Calculated properties

Task: estimate the CHGNet 0.3.0 (machine-learned potential) result for Co2IrNi3Ga2 [P-4m2] (+1.5% (001) biaxial strain) (remark: doubtful: it relaxed to a cell whose proportions differ from the given one's by over 8%).
Answer: energy difference ΔE with respect to the unstrained lattice 1.421 meV/atom and direction-averaged in-plane stress σ_ip (positive for tension) 1.221 GPa

Task: estimate the r2SCAN result for BaZn2Bi2 [I4/mmm] (uniaxial [110] strain of +1.5%, laterally clamped) (remark: doubtful).
Answer: energy difference ΔE with respect to the unstrained lattice 0.974 meV/atom

Q: What does PET-MAD-S 1.6+D3(BJ) (machine-learned potential) give for AlGaNb2O8 [Cm] (-0.5% axial strain in the [001] direction)?
A: The energy difference ΔE with respect to the unstrained lattice is 0.220 meV/atom and the uniaxial stress (tension positive) is -1.159 GPa.

Q: What does Stillinger-Weber (force field) give for HgCd3Se2Te2 [R3m] (-2% (10-10) biaxial strain)?
A: The energy difference ΔE with respect to the unstrained lattice is 6.664 meV/atom and the direction-averaged in-plane stress σ_ip (positive for tension) is -1.751 GPa.

Q: What does r2SCAN give for L12 NbRu3 (-1.2% axial strain in the [110] direction) (remark: doubtful)?
A: The energy difference ΔE with respect to the unstrained lattice is 2.246 meV/atom.

Q: What does PET-OMAD-S (machine-learned potential) give for CdZrN2 [I41/amd] (uniaxial [001] strain of +1.5%, laterally clamped)?
A: The energy difference ΔE with respect to the unstrained lattice is 1.597 meV/atom and the uniaxial stress (tension positive) is 2.715 GPa.

Task: estimate the MACE-MPA-0+D3(BJ) (machine-learned potential) result for Zn2Ga3AlO8 [R-3m] (+3.6% [1-100]/[0001] shear strain).
Answer: energy difference ΔE with respect to the unstrained lattice 2.945 meV/atom and shear stress 2.543 GPa

Q: What does GFN1-xTB (tight binding) give for rhombohedral graphite (C) [R-3m] (+2.4% uniaxial strain along [1-100], other dimensions held)?
A: The energy difference ΔE with respect to the unstrained lattice is 17.18 meV/atom and the uniaxial stress (tension positive) is 26.22 GPa.

Task: estimate the r2SCAN+rVV10+SOC result for C12H4I4O2S4 [P-1] (+0.5% (100) biaxial strain).
Answer: energy difference ΔE with respect to the unstrained lattice 0.076 meV/atom and direction-averaged in-plane stress σ_ip (positive for tension) 0.143 GPa

Q: What does r2SCAN give for Ga4Al4Sb5As3 [P3m1] (-2.25% biaxial strain in the (11-20) plane, other dimensions held)?
A: The energy difference ΔE with respect to the unstrained lattice is 13.38 meV/atom and the direction-averaged in-plane stress σ_ip (positive for tension) is -3.691 GPa.

Task: estimate the WC result for Cu2NiSn [P4/mmm] (-3% axial strain in the [110] direction) (remark: doubtful).
Answer: energy difference ΔE with respect to the unstrained lattice 7.488 meV/atom

Q: What does PBEsol give for zircon-type LuVO4 [I41/amd] (uniaxial [110] strain of +1%, laterally clamped)?
A: The energy difference ΔE with respect to the unstrained lattice is 0.525 meV/atom and the uniaxial stress (tension positive) is 1.792 GPa.

Task: estimate the PET-OMAD-S+D3(BJ) (machine-learned potential) result for AlAsSiS [P3m1] (+1% biaxial strain in the (0001) plane, other dimensions held) (remark: doubtful: it relaxed to a cell whose proportions differ from the given one's by over 8%).
Answer: energy difference ΔE with respect to the unstrained lattice 1.920 meV/atom and direction-averaged in-plane stress σ_ip (positive for tension) 1.496 GPa

Task: estimate the PBEsol result for PbSnTeSe [Pmm2] (-1% axial strain in the [100] direction).
Answer: energy difference ΔE with respect to the unstrained lattice 0.482 meV/atom and uniaxial stress (tension positive) -0.429 GPa

Task: estimate the PET-OMat-S (machine-learned potential) result for Si3GeSn2 [P3m1] (under biaxial strain of -3% in the (0001) plane, other dimensions fixed).
Answer: energy difference ΔE with respect to the unstrained lattice 19.83 meV/atom and direction-averaged in-plane stress σ_ip (positive for tension) -4.349 GPa

Q: What does r2SCAN+rVV10 give for GeSb2Te4 [R3m] (-1.2% axial strain in the [11-20] direction)?
A: The energy difference ΔE with respect to the unstrained lattice is 0.907 meV/atom and the uniaxial stress (tension positive) is -0.748 GPa.